| crystal | system | theory | remark | elastic constant C44 [GPa] | elastic constant C55 [GPa] | elastic constant C66 [GPa] |
|---|---|---|---|---|---|---|
| polar orthorhombic (Pca21) HfO2 with V on 12.5% of the cation sites and N on 6.25% of the anion sites | stress-free, one quasi-random Hf28V4O60N4 cell, single domain, axis 1 the long one and 3 along the polarization as counted from fluorite | HSE | not checked against measurements | 82 | 35 | 88 |